Calculated properties

When a surface Ga atom (bonded to 2 As, and to O of the adsorbate; 0.8 Å below the adsorbate-free surface's top heavy atom) beside adsorbed atomic O on bare In0.5Ga0.5As(110) (coverage 0.69 per nm²) is calculated with r2SCAN ΔSCF on r2SCAN+rVV10 geometries (remark: its lab check passed, but had no case like this; the alloy is an ordered stand-in; a bond of the surface opens), the EB(Ga 2p3/2) − EB(substrate Ga 2p3/2) is 0.28 eV, the initial-state Ga 2p3/2 chemical shift referenced to the substrate signal is -0.10 eV and the relaxation contribution to the Ga 2p3/2 chemical shift with respect to the substrate peak is 0.38 eV.
When a Ga atom (bonded to 3 C, and to As of the surface) of intact adsorbed GaMe3 on pristine GaAs(110) (adsorbate coverage of 0.74 per nm²) is calculated with PBEsol ΔSCF on r2SCAN+rVV10 geometries (remark: its lab check passed, but had no case like this; at best metastable, as a reacted form is lower), the EB(Ga 2p3/2) − EB(substrate Ga 2p3/2) is -0.74 eV.
When a surface Ga atom (bonded to H and 3 O; 0.2 Å below the adsorbate-free surface's top heavy atom) beside reacted SiHMe3 (split into C3H9Si (on O) and H (on Ga)) on bare β-Ga2O3(010) (coverage 0.73 per nm²) is calculated with r2SCAN ΔSCF on r2SCAN+rVV10 geometries (remark: its lab check passed, but had no case like this; the surface is metastable, as it has a lower form; other products may be lower), the EB(Ga 2p3/2) − EB(substrate Ga 2p3/2) is -0.41 eV, the initial-state Ga 2p3/2 chemical shift referenced to the substrate signal is -0.30 eV and the relaxation contribution to the Ga 2p3/2 chemical shift with respect to the substrate peak is -0.11 eV.